DFT results

We ran hybrid DFT (HSE06) on pyrochlore Y₂Ge₂O₇ (Fd3̄m, no. 227) and found that its calculated min. direct gap is 5.40 eV, its calculated E_g (with SOC) is 5.29 eV, its ρ_calc is 5.97 g/cm^3 and its formation energy with respect to competing phases is 11 meV per atom.
We ran DFT (r2SCAN) on a neutral Ca vacancy in CaPtSi (P213) (Ca-rich) and found that its formation enthalpy is 3.4 eV.
We ran r2SCAN+rVV10 on Nb₁₀S₁₈F₃ (P3m1, no. 156) and found that its ρ_calc is 3.69 g/cm^3, its formation energy with respect to competing phases is 59 meV per atom, its cohesive energy per atom is 5.50 eV per atom and its DOS at the Fermi level is 0.21 per eV per atom.
When TaPt₉Sn₂ (P6₃/mmc, no. 194) is calculated with DFT (r2SCAN), the shear modulus G is 62 GPa and the Young's modulus E is 171 GPa.
We ran hybrid DFT (HSE06) on TmAgS2 (I41md) (remark: 4f levels left out) and found that its calculated VBM–CBM gap is 1.9 eV.
When Ca₁₀Ti₉H₄O₂₆ (Pm, no. 6) is calculated with r2SCANh, the magnetization M is 0.0 Bohr magnetons per atom.
We ran DFT (r2SCAN) on NaYPd₆B (F4̄3m, no. 216) and found that its shear modulus G is 52 GPa and its Young's modulus E is 138 GPa.
We ran hybrid DFT (HSE06) on Li₂CuI₃ (Cmc2₁, no. 36) and found that its calculated min. direct gap is 4.12 eV.